Computed values

We ran r2SCAN+U on YCoMnF7 (space group Pnma) and found that its volume per atom is 12.7 Å³ per atom.